Simulation summary

Cr₄O₂SeS (#6)
functional: r2SCAN shifted to the HSE06 gap
calculated optical absorption onset relative to Eg: 0.10 eV
absorption threshold for vertical transitions at α = 10 μm⁻¹: 2.31 eV
coefficient of direct absorption for 589 nm light: 2.7 per μm
η_max of an ideal 0.5 μm thick solar cell (direct transitions only): 19.6 %

BaAt₂O₇H₂ (#15)
functional: DFT-r2SCAN
zz component of the H electric-field-gradient tensor in its principal axis system: 3.47 ×10²¹ V/m²
electric field gradient asymmetry η at the hydrogen nucleus: 0.10
magnitude of the H quadrupole coupling constant: 0.240 MHz
highest pure quadrupole resonance frequency of hydrogen: 0.186 MHz